Computed values

| Crystal | Space group | Case | Method | Remark | Result |
|---|---|---|---|---|---|
| monoclinic P21/c ZrO₂ co-doped with In (12.5%) and Ta (12.5%) on the cation sublattice | - | stress-free, one quasi-random Zr24In4Ta4O64 cell | r²SCAN+rVV10 | not checked against measurements | energy referenced to the polar Pca21 structure -23.6 meV per formula unit |
| Σ37 (43-70)[0001] symmetric tilt grain boundary in hcp Ru | - | - | r²SCAN | may depend on the cell's size | radius of the largest empty sphere, measured to the nearest atom center 1.90 Å |
| gaseous Ge(allyl)Cl3⁺ | - | doublet, cation of: (allyl)trichlorogermane | ωB97X-D3(BJ) | - | largest Cl-Ge-allyl angle 129 degrees |
| interstitial Ba in amorphous Si₃N₄ | - | charge +2, mean over cells' lowest sites | r²SCAN | this method missed its lab check; a learned potential made the glass; the guest binds to a flaw of the glass in some cells | first-neighbour distance of the Ba atom 2.54 Å |
| O₂* → 2 O* on EtCp-precovered Ir(111) (1.2 EtCp/nm²) | - | 1.61 nm² cell | rev-vdW-DF2 | this method missed its lab check on clean surfaces' barriers | activation energy from the adsorbed reactant 0.27 eV; reverse reaction barrier with respect to separately adsorbed products 2.45 eV |
| water attack on cluster-modeled GaP (GaCl₂(H₂O)-PH₂) with Ga-P bond rupture in aqueous solution | - | 3 further explicit waters, in pure water, hydrolysis | ωB97M-V/SMD//B3LYP-D4 | this method missed its lab check; the change with temperature is unreliable; the metal has fewer neighbors than in many solids, so may react far more easily than its film; the metal may hold too few waters; ωB97M-V's barriers on metals are below measured ones | Δ‡G at 80 °C (greatest increase from the reactants or any preceding local minimum) 68.8 kJ mol⁻¹; base-10 logarithm of the per-bond Eyring rate (s⁻¹) in neat water at 80 °C 2.7; Δ‡G at 160 °C (greatest increase from the reactants or any preceding local minimum) 82.9 kJ mol⁻¹; base-10 logarithm of the per-bond Eyring rate (s⁻¹) in neat water at 160 °C 3.0 |
| the gas-phase ligand exchange WF6 + AlH3 → WHF5 + AlH2F | - | - | CCSD(T)//ωB97X-D3(BJ) | not checked against measurements | ΔHr(T = 298 K) -24.2 kJ mol⁻¹ |
| amorphous Al₂O₃ with 7.2 OH/nm² | - | reaction MoCl5 → MoCl4* + Cl* at a full inhibitor layer of butylsilane (bound by SiH3(nBu) + H* → SiC4H11* + H2; 2.7 per nm²), 1.11 nm² cell | optB88-vdW//r²SCAN+rVV10 | not checked against measurements; one patch of a glass that a learned potential made; the slab has a lower form | ΔEr for forming the adsorbed products from the non-interacting reactants -0.80 eV |
| rutile-type TiO₂ with 2 substitutional Al on the Ti sublattice and 1 vacancy on the O sublattice per 16-formula-unit cell | - | lowest arrangement found, (101) film at 0% biaxial strain, space group Fmm2, the ideal rutile cell's axes, single domain at 0 K and fixed strain | LDA | the same calculation in r2SCAN+rVV10 missed its lab check; functionals give different space groups; for one orientation of the dopants; the cell is polar, so this may be a frozen ferroelectric's response; undoped rutile TiO2 comes out much too soft | lowest principal static dielectric constant 60.1; intermediate principal static relative permittivity 102; maximum static dielectric eigenvalue ε_max 432 |
| Ta(110) with 3.3 Cl per nm² on its terrace | - | etch step *TaCl3 + *Cl → TaCl4(g) (the Ta is an adatom, and takes Cl from the terrace), 1.23 nm² cell | RPBE//r²SCAN+rVV10 | not checked against measurements; its electronic state is in doubt; the open-shell product is less sure | desorption energy of the gaseous reaction product 1.95 eV |
| (Y_Hf, V_O) defect pair at the 180° domain wall parallel to (010) in the polar orthorhombic Pca2₁ phase of Hf₀.₅Zr₀.₅O₂ | - | with the tetragonal pattern kept and the polar layers in register, cations ordered in planes that alternate along c, charge +1, defect at (0, 0, 0) and (-0.25, -0.25, 0.25) of the non-polar parent's cell, 3-fold O site, one defect per 53 Å² of wall, wall moving with oxygen staying in its cation tetrahedron | r²SCAN on r²SCAN+rVV10 geometries | not checked against measurements; the wall slides freely from some places; only estimated from the clean wall's barrier; uncorrected for its images' field, which can attract the wall | Ea for domain-wall motion past the defect (overall, easy direction) 1.230 eV; largest overall uphill energy for the domain wall to get past the defect, harder of the two directions 1.305 eV |
| MgO | Fm-3m | recoiling Mg atom, bonded to 6 O, 184-atom cell at 0 K, kicked about 3° off [111], 52° from pointing at a bonded neighbour, on a line that passes 0.2 Å from the O atom 3.6 Å ahead | r²SCAN molecular dynamics | this method missed its lab check in oxides; from the kinematics of one head-on collision with a free atom | E_min of Xe ions to transfer Ed (any surviving defect) 122 eV; E_min of electrons to transfer Ed (any surviving defect) 485 keV |
| aqueous oxidation of the Si-C bond of Si(OH)3-CH3 (a cluster model of a low-k organosilicate) by peracetic acid | - | 3 further explicit waters, etchant at 1 mol/L, multistep oxidation | ωB97M-V/C-PCM//B3LYP-D4 | this method missed its lab check | ΔG(separated reactants → reactant complex) at 25 °C 22.1 kJ mol⁻¹; first transition-state free energy referenced to the reactants at infinite separation (silicon–oxygen bond formation, 25 °C) 111.0 kJ mol⁻¹; free energy of the adduct intermediate relative to the isolated reactants at 25 °C 96.8 kJ mol⁻¹; ΔG of the product complex vs. separated reactants (25 °C) -320.1 kJ mol⁻¹ |
| methylated amorphous SiO₂ with 2.8 × 10¹⁴ Si-CH₃/cm² and 1.4 × 10¹⁴ OH/cm² (SiOCH model) | - | benzoic acid adsorbed, 1.45 nm² cell | r²SCAN+rVV10 | not checked against measurements; one patch of a glass that a learned potential made; the slab may have a lower form | adsorption energy for molecular (undissociated) adsorption, negative if favorable -0.90 eV |
| Co(CH3CH(CH3)NC(CH2)NCH(CH3)CH3)(iPr-amd) adsorbed on Si-terminated CoSi2(111) | - | iPr-amd: N,N'-diisopropylacetamidinate | r²SCAN+rVV10//rev-vdW-DF2 | the same calculation in rev-vdW-DF2 missed its lab check | ΔE_form (ref. Co(s), CH₄(g), NH₃(g), H₂(g)) 13.37 eV |
| near-interface Si dangling bond backed by three Si, Si₂N₂O on Si(001) | - | 1.0 Å into the Si from interface 2, total charge 0, reaction: Si• + HF → Si-F + H | r²SCAN+rVV10 | one path at one site in one model; the released atom ends up bonded, not free; not checked against measurements | EIS − E(DB⁰) − E(HF, gas) 0.14 eV; EFS relative to neutral DB + HF(g) -0.44 eV; reaction energy for infinitely separated reactants and products 0.41 eV |